First-principles data

r2SCAN+rVV10 predicts that a surface As atom (bonded to 3 Ga, and to Zr of the adsorbate; 0.1 Å below the adsorbate-free surface's top heavy atom) beside intact adsorbed ZrCp(NMe2)3 on bare GaAs(110) surface (coverage 0.74 per nm²) has a minimum As–Ga bond length of 2.40 Å, a maximum As–Ga bond length of 2.46 Å and a length of the As-Zr bond to the adsorbed species of 3.26 Å.